A surface Hf atom (bonded to 7 O; 2.6 Å below the adsorbate-free surface's top heavy atom) beside intact adsorbed HfCp(NMe2)3 on amorphous HfO2 bearing 6.7 OH groups per square nanometer (adsorbed at a surface density of 0.84 × 10¹⁴ per cm²) was studied in HSE06 ΔSCF on r²SCAN+rVV10 geometries (remark: its lab check passed, but had no case like this; one small patch, and a learned potential made the glass; its calibration, in a metal, may not carry over; at best metastable, as a reacted form is lower; a bond of the surface opens; less sure for a transition metal in a compound), where its Hf 4f7/2 core-level binding energy (CLBE, from the surface's pre-adsorption vacuum level, aligned to one measured peak) equals 21.11 eV.